Computed values

compound  symmetry  method  m*_DOS (electrons) [mₑ]  conduction band effective density of states N_c at 300 K [per cm³]  ΔE to next CB [eV]  hole effective mass m_p* [mₑ]  density-of-states mass m_d* for holes [mₑ]  valence-band effective DOS at 300 K [per cm³]
LaOS  Cmce  r2SCAN  4.4  2.3e+20  0.00  0.87  2.0  7.1e+19